{"compound": "slab model of the monoclinic HfO2 (-111) surface (P21/c, free-standing, 6 cation layers)", "system": "bare surfaces", "method": "r2SCAN+rVV10", "remark": "not checked against measurements", "diagonal component of the surface stress tensor along the 6.69 Å cell edge (tension positive) [N/m]": 3.92, "transverse surface stress (90° to the 6.69 Å cell axis, tensile > 0) [N/m]": 2.38, "magnitude of the surface stress fxy (x along the 6.69 Å cell edge) [N/m]": 0.09}